Simulation summary

We ran optB88-vdW//rev-vdW-DF2 on SiBr$_2$CH$_3$* → SiBrCH$_3$* + Br* on Mo(110) (remark: the same calculation in rev-vdW-DF2 missed its lab check; a reactant or product has no intact minimum; further bonds break past the saddle) and found that its barrier height from the adsorbed reactant to the transition state is 0.12 eV.

We ran r²SCAN on r²SCAN+rVV10 geometries on the reaction Al-O + H2S → Al-SH + H-O of one molecule with one Al-O bond in non-crystalline Al$_2$O$_3$ (one bond chosen for a low-lying TS, d(Al–O) = 1.77 Å, ∠Al–O–Al = 91° and 138° from this bond, 4 O on the attacked Al, 3 Al on the leaving O) (remark: the same calculation in r2SCAN+rVV10 missed its lab check on reaction energies; a learned potential made the glass; other bonds change too; the search is unsure in glasses with a metal; the attacked bond doesn't fully break) and found that its reaction energy relative to the gas-phase molecule and the pristine glass (negative = exothermic) is 0.85 eV.

When an In atom (neighbours O at 2.14, 2.17, 2.17, 2.22 and 2.52 Å; H at 1.83 Å; nearest metal Zn at 2.99 Å; 1.83 Å from the defect) at an O vacancy holding one H (charge -1; as H on metal; the missing O was bonded to 3 In; nearest metals In at 2.0 Å, In at 2.2 Å, In at 2.3 Å, Ga at 3.2 Å and Zn at 3.6 Å) in low-density amorphous InGaZnO$_4$ (4.75 g/cm³) is calculated with DFT (r2SCAN) (remark: not checked against measurements; a learned potential made the glass; it may ionize in a larger cell; metals trap two of the electrons, and in HSE06 such forms are almost never as stable as charge +1; without the cell's charged background, about 0.2 eV higher per unit of positive charge; with the core hole its sign may differ), the In 1s XPS binding energy shift (initial-state approximation) referenced to the mean of all In sites in the defect-free film is 0.34 eV and the In 1s BE shift (initial state only, same atom, defective minus pristine) is 0.19 eV.

We ran r²SCAN+rVV10 on CF3COOH adsorbed on pristine TiN(100) (in-plane cell area 1.16 nm²) and found that its change in the surface-normal dipole moment per cell on adsorption, positive if its positive end is on the vacuum side is -0.63 e Å, its work function change upon adsorption is 0.95 eV, its ZPE correction to the adsorption energy is -0.04 eV and its ΔS$_{ads}$^harm at 250 °C, 1 bar is -195 J/(mol K).